DFT results

GGA-PBE predicts that a neutral H interstitial in LiHS (space group Ama2) (48-atom cell) has a total spin moment per cell of 0.996 μ_B and a max. atomic spin moment ms of 0.518 μ_B.

GGA-PBE predicts that a neutral H vacancy (site 2 of 2) in a sheet of CaH4CdO4 (20-atom cell) has a total spin moment per cell of 1 μ_B and a max. atomic spin moment ms of 0.421 μ_B.

r2SCANh gives a neutral bromine vacancy defect in B1 RbBr (supercell of 32 atoms) (remark: doubtful) a total spin moment per cell of 1 μ_B.

r²SCAN predicts that carbon incorporated on the nitrogen sublattice (site 2 of 2) in β-Si₃N₄ (12.5% C-doped) has a total spin moment per cell of 1 μ_B and a max. atomic spin moment ms of 0.400 μ_B.

GGA-PBEsol gives a neutral Ba vacancy in Ba2CaWO6 (space group I4/m) (30-atom cell) a total spin moment per cell of 1.998 μ_B and a max. atomic spin moment ms of 0.256 μ_B.

PW91 predicts that phosphorus incorporated on the tellurium sublattice in a sheet of PtTe₂ (12.5% P-doped) (remark: doubtful) has a total spin moment per cell of 0.109 μ_B and a max. atomic spin moment ms of 0.015 μ_B.

PBE+D3(BJ) gives N substituting for S in In4TeSe2S (space group P3m1) (1 in 4) (remark: doubtful: the moment doesn't fit the electron count, so bands are partly filled on this k-mesh) a total spin moment per cell of 0.872 μ_B and a max. atomic spin moment ms of 0.085 μ_B.

GGA-PBE gives a neutral zirconium vacancy defect in Zr₃N₄ (space group I4̄3d) (supercell of 28 atoms) a total spin moment per cell of 4 μ_B and a max. atomic spin moment ms of 0.442 μ_B.

r²SCAN predicts that aluminum incorporated on the tin sublattice (site 1 of 2) in SnGeSiN₄ (space group Pm) (1 of 4 replaced) (remark: doubtful) has a total spin moment per cell of 1 μ_B.

GGA-PBE predicts that a neutral Ga vacancy in a sheet of GaS (36-atom cell) (remark: doubtful) has a total spin moment per cell of 1 μ_B.

DFT-LDA predicts that a neutral cesium vacancy defect in Cs₂ClI (space group R3̄m) (supercell of 28 atoms) has a total spin moment per cell of 0.996 μ_B and a max. atomic spin moment ms of 0.144 μ_B.

GGA-PBE predicts that bismuth incorporated on the lead sublattice in PbF₂ (space group R3̄m) (doped with 25% bismuth and biaxially strained by -3% in the (111) plane) has a total spin moment per cell of 0.994 μ_B and a max. atomic spin moment ms of 0.397 μ_B.

GGA-PBEsol gives bromine incorporated on the sulfur sublattice (site 2 of 2) in KS (space group P6̄2m) (8.33% Br-doped) (remark: doubtful: the moment doesn't fit the electron count, so bands are partly filled on this k-mesh) a total spin moment per cell of 0.794 μ_B and a max. atomic spin moment ms of 0.397 μ_B.

GGA-PBEsol gives a neutral Sn vacancy in Cs2SnCl6 (space group Fm-3m) (36-atom cell) a total spin moment per cell of 4 μ_B and a max. atomic spin moment ms of 0.795 μ_B.

GGA-PBEsol predicts that a neutral gallium vacancy defect (site 2 of 2) in InGaAlN₃ (space group P3m1) (supercell of 36 atoms) (remark: doubtful: the moment doesn't fit the electron count, so bands are partly filled on this k-mesh) has a total spin moment per cell of 2.127 μ_B and a max. atomic spin moment ms of 0.536 μ_B.

BLYP predicts that nitrogen incorporated on the oxygen sublattice (site 3 of 4) in TiO₂(B) (space group C2/m) (3.12% N-doped) has a total spin moment per cell of 1 μ_B and a max. atomic spin moment ms of 0.762 μ_B.

GGA-PBE predicts that a neutral Ga vacancy (site 4 of 4) in Ga2AlN3 (space group Cm) (24-atom cell) has a total spin moment per cell of 3 μ_B and a max. atomic spin moment ms of 0.260 μ_B.

PBE+D3(BJ) gives a neutral In vacancy (site 1 of 3) in In3AlPAs3 (space group P3m1) (32-atom cell) (remark: doubtful) a total spin moment per cell of 0.921 μ_B.

GGA-PBE predicts that a neutral cesium vacancy defect in CsKMnH₆ (space group F4̄3m) (supercell of 36 atoms) has a total spin moment per cell of 12.97 μ_B and a max. atomic spin moment ms of 2.301 μ_B.

vdW-DF-cx gives iron incorporated on the silicon sublattice (site 1 of 2) in GeSi₃O₈ (space group Immm) (1 of 9 replaced) a total spin moment per cell of 2 μ_B and a max. atomic spin moment ms of 1.536 μ_B.

GGA-PBEsol predicts that selenium incorporated on the nitrogen sublattice (site 2 of 8) in Si₃Ge₃N₈ (space group Pm) (6.25% Se-doped) has a total spin moment per cell of 1 μ_B and a max. atomic spin moment ms of 0.136 μ_B.

r²SCAN predicts that a neutral carbon vacancy defect (4-fold site) in PbSi₄C₅ (space group I4̄) (supercell of 30 atoms) has a total spin moment per cell of 2 μ_B and a max. atomic spin moment ms of 0.130 μ_B.

GGA-PBE gives lead incorporated on the scandium sublattice (site 2 of 2) in YSc₄N₅ (space group Immm) (1 of 12 replaced) a total spin moment per cell of 0.958 μ_B and a max. atomic spin moment ms of 0.137 μ_B.

GGA-PBE gives a neutral fluorine interstitial in CrGaO₃ (space group R32) (supercell of 40 atoms) a total spin moment per cell of 1 μ_B and a max. atomic spin moment ms of 2.581 μ_B.

GGA-PBEsol predicts that Nb substituting for Sn in Cu2ZnSnS4 (space group I-4) (1 in 4) (remark: doubtful: the moment doesn't fit the electron count, so bands are partly filled on this k-mesh) has a total spin moment per cell of 0.888 μ_B and a max. atomic spin moment ms of 0.558 μ_B.

GGA-PBEsol gives a neutral Be vacancy (site 1 of 5) in Be5CdO6 (space group Cm) (36-atom cell) a total spin moment per cell of 2 μ_B and a max. atomic spin moment ms of 0.304 μ_B.

DFT-LDA gives indium incorporated on the silicon sublattice in GeSi₂N₄ (space group I4̄2d) (25% In-doped) a total spin moment per cell of 0.989 μ_B and a max. atomic spin moment ms of 0.085 μ_B.

HSE predicts that indium incorporated on the silicon sublattice in SiC (space group I4̄m2) (doped at 1 in 16, biaxially strained by -1.2% in the (001) plane) (remark: doubtful) has a total spin moment per cell of 0.000 μ_B and a max. atomic spin moment ms of 0.000 μ_B.

GGA-PBE gives molybdenum incorporated on the manganese sublattice in Mn₃Ir (space group P6₃/mmc) (8.33% Mo-doped) (remark: doubtful: the cells may be in different spin or electronic states, so their differences needn't come from the stated change) a total spin moment per cell of 1.199 μ_B.

mBJ gives neutral selenium on the potassium site in K₂Se (space group I4/mmm) (24-atom supercell at +1.5% (001) epitaxial strain) a total spin moment per cell of 1 μ_B and a max. atomic spin moment ms of 0.334 μ_B.

r²SCAN predicts that a neutral Ti interstitial in ZrTi3O8 (space group C222) (36-atom cell) has a total spin moment per cell of 2 μ_B and a max. atomic spin moment ms of 0.433 μ_B.

GGA-PBE gives a neutral germanium vacancy defect in Mg₂SnGeO₆ (space group R3) (supercell of 40 atoms) a total spin moment per cell of 4 μ_B and a max. atomic spin moment ms of 0.544 μ_B.